Computed values

At the transition-state theory on HSE06-D3(BJ)//r²SCAN+rVV10 level, bis(cyclopentadienyl)ruthenium adsorbed on a full inhibitor layer of butanal (bound by butanal → C4H8O*; 0.9 per nm²) on amorphous Si3N4 surface with 4.3 NH2 nm⁻² and 4.3 NH nm⁻² (1.16 nm² surface unit cell) (remark: not checked against measurements; one patch of a glass that a learned potential made; the slab has a lower form; with estimated vibrations) shows a kB T² d ln k_des/dT for molecular desorption at 250 °C of 0.88 eV, a log10 of the molecular desorption rate constant in s⁻¹ at 150 °C of 5.8, a log10 of the molecular desorption rate constant in s⁻¹ at 250 °C of 7.8 and a log10 of the molecular desorption rate constant in s⁻¹ at 350 °C of 9.2. At the harmonic transition-state theory on rev-vdW-DF2 level, the reaction MoH* + H* → Mo* + H2* on Mo/N-terminated β-Mo2N(001) (remark: this method missed its lab check on barriers; only an estimate, as no saddle converged) shows a lg(kf/s⁻¹) at 200 °C, site-normalised, unit coverages of 1.9, a lg(kf/s⁻¹) at 300 °C, site-normalised, unit coverages of 3.9, a lg(kf/s⁻¹) at 400 °C, site-normalised, unit coverages of 5.2 and a common logarithm of the rate constant of the back reaction in s⁻¹ per site, at 300 °C and unit coverages of 9.2. At the HSE06 level, oxygen interstitial (O_i) in amorphous InGaZnO4 (at a site where it rests at charge 0 as a peroxide ion, with O bonded to Ga at 1.96 Å, Zn at 2.07 Å, In at 2.38 Å, and O bonded to Ga at 2.05 Å, Ga at 2.12 Å, In at 2.38 Å) (remark: a learned potential made the glass; not checked against measurements, and a related check on crystals missed; a single hole may be bound too weakly; one site in one model; includes a lasting rearrangement of the glass) shows a (0/-) thermodynamic transition level below the conduction band edge of 0.67 eV, a (-/2-) thermodynamic transition level below the conduction band edge of 1.53 eV, a (0/-) thermodynamic transition level above the valence band edge of 1.99 eV and a (-/2-) thermodynamic transition level above the valence band edge of 1.12 eV. According to scalar-relativistic r²SCAN, the Ni + Xe system (two neutral atoms in free space) (lowest electronic state found, unrestricted calculation) has a Nα − Nβ at R = 0.9 Å of 0.00, a Nα − Nβ at R = 1 Å of 0.00, a Nα − Nβ at R = 1.1 Å of 0.00, a Nα − Nβ at R = 1.2 Å of 0.00, a Nα − Nβ at R = 1.3 Å of 0.00 and a Nα − Nβ at R = 1.4 Å of 0.00. At the PBE0-D3(BJ)//ωB97X-D3(BJ) level, the SnF4 + H2O dissociation channel of the isolated SnF4(OH2) molecule (remark: not checked against measurements) shows a ΔE_diss(0 K) of 0.68 eV. At the B2GP-PLYP-D3(BJ)//ωB97X-D3(BJ) level, the gas-phase dissociative electron attachment e⁻ + styrene → C8H7 (SMILES [CH]=Cc1ccccc1) + H⁻ (remark: not checked against measurements) shows a thermochemical threshold Eth(0 K) of 4.21 eV. According to CCSD(T)//ωB97X-D3(BJ), the ionizing electron–Ru(OH)2 collision producing Ru(OH) + OH⁺ + 2e in the gas phase (remark: not checked against measurements) has a thermochemical threshold Eth(0 K) of 17.07 eV. According to r²SCAN+rVV10, one N2 molecule in amorphous Al2SiO5 (at one cell's lowest site, centred 2.39 Å from the nearest atom of the undisturbed glass, closest contact N to Al 2.24 Å, at rest) (remark: a learned potential made the glass; bonds of the glass change) has a QTAIM charge of the molecule of -0.07 e, a bond length of the molecule of 1.112 Å, a maximum displacement magnitude among the glass matrix atoms of 0.35 Å and a strain energy stored in the glass of 0.25 eV. At the HSE06 level, F_i in bixbyite In2O3 (charge 0, spin 1/2, about C1 symmetry, nucleus: In with 5 O at 2.11 to 2.21 Å and 1 F at 2.12 Å, 3.16 Å from the atom with the most spin) shows a quadrupolar coupling constant CQ of ¹¹⁵In of 227 MHz, an asymmetry parameter η of 0.02, a N↑ − N↓ in the atom's Voronoi cell of -0.002 electrons, a s-orbital spin population in the atom's PAW sphere of -0.001 electrons and a local p-channel spin population (PAW-sphere projection) of -0.001 electrons. According to HSE06 on r²SCAN+rVV10 geometries, ZrO2:Si (Pca2₁, Si on 6.25% of cation sites) (film orientation (111), biaxial strain +1%, one Zr30Si2O64 SQS, switching path: uniform, via Pbcm, oxygen through the cation planes) (remark: not checked against measurements; the polar phase is strongly distorted) has an energy barrier for polarization reversal of 214.4 meV per formula unit. According to rev-vdW-DF2, Hf(N(CH3)2)3Cp(NH) adsorbed on Hf/N-terminated HfN(100) has a largest C-C bond length inside the adsorbate of 1.42 Å. According to r2SCAN, H_i in Ta (No. 229) (remark: not checked against measurements) has a site energy of H relative to its most favourable site, E_f − E_f,min of 0.00 eV. According to rev-vdW-DF2, N(CH3)2(a) → CH3NCH2(a) + H(a) on the Si-terminated (111) face of NiSi2 has a d(C–H) at the transition state for the bond being cleaved of 1.82 Å, an abs(ν_imag) at the TS, rigid slab of 484 cm⁻¹, a net adsorbate charge at the transition state from Bader analysis of -0.80 e and a ΔE_ZPE‡ for the forward reaction of -0.15 eV. At the RPBE level, the chlorine-containing 70° asymmetric GB with boundary planes (10 -6 -4 1) and (8 -6 -2 -9) in hcp ruthenium (lowest configuration found in the search, areal density 1.99 solute atoms/nm²) (remark: not checked against measurements; the solute changed the boundary's structure) shows a Ē_seg per solute atom from the most stable bulk Ru site, negative if bound of -3.16 eV. According to r²SCAN+rVV10, wurtzite Al0.67Sc0.33N with La on 16.7% of the cation sites ((0001) film at -3% biaxial strain, one quasi-random Al24Sc16La8N48 cell) has a Q_Bader(Al), mean of 2.48 e, a Q_Bader(Sc), mean of 1.86 e, a Q_Bader(La), mean of 1.79 e and a Q_Bader(N), mean of -2.16 e. At the r²SCAN+rVV10 level, Sr5Ti4O13 in the Ruddlesden-Popper structure ((001) film at -2% biaxial strain, space group Ccce) (remark: not checked against measurements) shows a mean Sr–X distance (X = bonded atom) of 2.678 Å, a minimum bond length around Sr of 2.493 Å, an effective coordination number of Sr of 10.2, a largest deviation of Sr from its ideal lattice site of 0.04 Å, a mean Ti–X distance (X = bonded atom) of 1.937 Å and a minimum bond length around Ti of 1.911 Å.